Computed values

At the hybrid DFT (HSE06) level, tetragonal HfNi2Si2 (I4/mmm) (uniaxial ε_[001] = +2%, ε_⊥ = 0) shows a theoretical band gap E_g of 0.00 eV.